Calculated properties

[HSEsol] LiMg16Zn15Te31F (Cm): crystallographic density D_x = 4.54 g cm⁻³, energy relative to competing phases = 40 meV atom⁻¹
[the study of adsorption in HSE06+D4 (starting from r2SCAN's structures)] AgScTi2Te6 (0001) surface (P-31m): HSE06-D4 E_ad of H = 0.84 eV, CO adsorption energy (HSE06+D4) = -0.67 eV, E_ads(H) − E_ads(CO) (HSE06+D4) = 1.52 eV
[r²SCAN] Co2Fe2O3N (Cmm2): largest atomic magnetic moment = 3.29 μ_B, μ_0M_s = 0.00 T, magnetic energy difference ΔE = E_other − E_FM (lowest-energy other order) = -259 meV per magnetic atom
[the study of a defect (r2SCAN, against HSE06's band edges)] LiNiAlO4 (P4_122), cobalt at the nickel position: E_f(defect) at E_F = (E_V + E_C)/2 for the most favorable chemical potentials = 0.62 eV
[r²SCAN] SrRuH8 (I4mm): atomic volume = 9.5 A^3/atom
[r²SCAN] CsBa2TcO6 (P2_1/c): net spin moment = 0.00 μ_B/atom
[r2SCAN+rVV10] MoHg7As6P6O (P1), (100) surface (remark: perhaps lowered by a distortion): γ_surf = 0.39 J m⁻²
[r²SCAN] CoNiSn3 (Pnma): crystallographic density D_x = 8.52 g cm⁻³, energy relative to competing phases = 63 meV atom⁻¹, energy of cohesion = 3.82 eV/atom, density of states at the Fermi level = 0.42 per eV per atom
[r2SCAN+rVV10] Rb2SrSb4O12 (R-3): modulus of rigidity = 43 GPa, modulus of elasticity in tension = 112 GPa
[r2SCAN+rVV10] ZnIn2(P2S6)2 (P2/c): atomic volume = 21.8 A^3/atom
[DD-r2SCANH with spin-orbit coupling] RbKSi2 (I41/acd): computed VBM–CBM gap = 2.21 eV
[r²SCAN] Ba5HgTa24O66 (P321): computed VBM–CBM gap = 3.33 eV